First-principles data

We ran PBEsol on the Ag_Ni defect in NiHf2AsP in P6_3/mmc (1 in 6) and found that its N(E) within ~0.4 eV of E_F is 0.286 states/eV per atom. When a (100)-cut slab of scandium aluminum germanide ScAlGe (about 8 Å thick (on the ordered crystal's own axes), with Ga for the outermost Al) is calculated with HSE06, the computed band gap is 0.00 eV. When the Li_Si defect in C40 TaSi2 (16.7% Li) is calculated with r²SCAN+SOC, the N(E) within ~0.4 eV of E_F is 0.455 states/eV per atom. We ran HSE06 on the neutral Vac_Mn defect in alpha-PbO2-type MnF2 (24-atom cell) and found that its mean outward NN displacement Δr around the defect is 0.252 Å and its maximum host-atom displacement is 0.366 Å.